Simulation summary

compound	case	functional	remark	⁵³Cr quadrupole coupling constant [MHz]	EFG asymmetry parameter η
sinoite (N2OSi2)	substitutional chromium on the silicon site (Cr_{Si}), charge -2, spin 2, about C1 symmetry, nucleus: Cr with 1 O at 1.90 Å and 3 N at 1.97 to 2.10 Å, part of the defect and with the most spin	DFT-HSE06	not checked against measurements; the sign means little, as η is near 1	16.3	0.93